First-principles data

DFT-PBE run on InN5Sc4 in I4/m finished: conduction-band effective mass = 0.56 mₑ
TPSS run on zircon-type scandium phosphate in I4_1/amd (remark: doubtful) finished: conduction-band effective mass = 2.57 mₑ